With rev-vdW-DF2, we obtain for ordered VPtSe2.5Te1.5 (space group P3m1, No. 156) (in the ferromagnetic phase) a density of states within about 0.4 eV of the Fermi energy of 0.547 states/eV per atom, a spin polarisation in the vicinity of the Fermi level of 62.97 % and a largest on-site spin moment of 1.479 μ_B.

With HSE06, we obtain for Hf4Zn2Cd5 (space group P2/m) (on the lattice of Hf4Zn2In5) a density of states within about 0.4 eV of the Fermi energy of 0.637 states/eV per atom.

With LDA, we obtain for Sc5SiSe4S (space group C2/m, No. 12) (-3% (001) biaxial strain) a density of states within about 0.4 eV of the Fermi energy of 0.240 states/eV per atom.

With PBEsol, we obtain for AlFeCu2O4 (space group P-3m1, No. 164) a density of states within about 0.4 eV of the Fermi energy of 0.337 states/eV per atom, a spin polarisation in the vicinity of the Fermi level of -91.98 % and a largest on-site spin moment of 0.993 μ_B.

With WC, we obtain for BiSn2Pd6Ni3 (space group P3m1, No. 156) a density of states within about 0.4 eV of the Fermi energy of 0.731 states/eV per atom.

Calculations on SnVTiTaS8 (space group P2/m, No. 10) with r²SCAN+D3(BJ) yield a density of states within about 0.4 eV of the Fermi energy of 0.232 states/eV per atom, a spin polarisation in the vicinity of the Fermi level of 64.23 % and a largest on-site spin moment of 1.655 μ_B.

With r²SCAN+D3(BJ), we obtain for titanium aluminum carbide 312 MAX phase (-2% (11-20) biaxial strain) a density of states within about 0.4 eV of the Fermi energy of 0.284 states/eV per atom, an energy difference ΔE with respect to the unstrained lattice of 13.03 meV/atom and an average of the two in-plane principal stresses (tension taken as positive) of -8.625 GPa.

Calculations on FeCu2GeSe4 (space group Pmn2_1, No. 31) with LDA (remark: not the ground state) yield a density of states within about 0.4 eV of the Fermi energy of 0.457 states/eV per atom, a spin polarisation in the vicinity of the Fermi level of -70.31 % and a largest on-site spin moment of 3.234 μ_B.

Calculations on NiCr4InSe8 (space group F-43m, No. 216) with PBEsol+SOC (remark: doubtful) yield a density of states within about 0.4 eV of the Fermi energy of 0.414 states/eV per atom, a largest on-site spin moment of 2.870 μ_B and a largest absolute orbital contribution to an atom's magnetic moment of 0.058 μ_B.

With r²SCAN, we obtain for ordered Ga2Te0.75Se0.25 (space group Amm2, No. 38) a density of states within about 0.4 eV of the Fermi energy of 0.282 states/eV per atom.

Calculations on Al6Ni4CoIr (space group I4mm, No. 107) with r²SCAN yield a density of states within about 0.4 eV of the Fermi energy of 0.472 states/eV per atom, an arithmetic mean of the Voigt and Reuss shear moduli of 86.67 GPa, a polycrystalline Young's modulus (Hill) of 225.7 GPa, a C11 of 338.0 GPa, a C12 of 72.89 GPa and a C13 of 158.9 GPa.

With r²SCAN, we obtain for Al6PSb5 (space group Pmmm, No. 47) (at 1.5 gigapascals) a density of states within about 0.4 eV of the Fermi energy of 0.446 states/eV per atom.

Calculations on ordered InGaSn0.5Ge0.5S3 (space group Amm2, No. 38) with HSE06 yield a density of states within about 0.4 eV of the Fermi energy of 0.295 states/eV per atom.

With HSE06, we obtain for In5Zn2Hf4 (space group P2/m, No. 10) a density of states within about 0.4 eV of the Fermi energy of 0.281 states/eV per atom.

Calculations on Cd2Zr (space group I4_1/amd, No. 141) with mBEEF yield a density of states within about 0.4 eV of the Fermi energy of 0.870 states/eV per atom.

With PBEsol, we obtain for PdCoB2 (space group P2_1/c, No. 14) (+2% [010] uniaxial strain) a density of states within about 0.4 eV of the Fermi energy of 0.486 states/eV per atom, an energy difference ΔE with respect to the unstrained lattice of 2.365 meV/atom and a tension-positive uniaxial stress of 4.170 GPa.

Calculations on MnMg6As2 (space group P-62m, No. 189) (42% unlike-species pairs, P-62m ordering) with HSE06 (remark: not the ground state) yield a density of states within about 0.4 eV of the Fermi energy of 0.221 states/eV per atom, a spin polarisation in the vicinity of the Fermi level of -4.00 % and a largest on-site spin moment of 4.238 μ_B.

With PBEsol, we obtain for CrIrLu2O8 (space group Cmmm, No. 65) a density of states within about 0.4 eV of the Fermi energy of 0.457 states/eV per atom, a spin polarisation in the vicinity of the Fermi level of 21.46 % and a largest on-site spin moment of 1.312 μ_B.

Calculations on ordered Cu2Al0.5In0.5S3 (space group Cm, No. 8) (-1% [001] uniaxial strain) with LDA yield a density of states within about 0.4 eV of the Fermi energy of 0.502 states/eV per atom.

With HSE06, we obtain for Ru3Ni3GeSi5 (space group P4mm) a density of states within about 0.4 eV of the Fermi energy of 0.287 states/eV per atom.

Calculations on NiCo3Ir (space group Imm2, No. 44) (-2% (010) biaxial strain) with HSE06 yield a density of states within about 0.4 eV of the Fermi energy of 0.429 states/eV per atom and a largest on-site spin moment of 2.174 μ_B.

Calculations on MoPdS4 (space group P21/c) with LAK yield a density of states within about 0.4 eV of the Fermi energy of 0.546 states/eV per atom.

Calculations on Nb7C2N5 (space group Immm, No. 71) (29% unlike-species pairs, Immm ordering) with r²SCAN yield a density of states within about 0.4 eV of the Fermi energy of 0.444 states/eV per atom and a ΔE relative to the Immm ordered structure (48% unlike pairs) of 11.71 meV/atom.

Calculations on Cu5Sn2S7 (space group C2, No. 5) (-1.2% (100) biaxial strain) with PBEsol yield a density of states within about 0.4 eV of the Fermi energy of 0.345 states/eV per atom, an energy difference ΔE with respect to the unstrained lattice of 1.752 meV/atom and an average of the two in-plane principal stresses (tension taken as positive) of -1.138 GPa.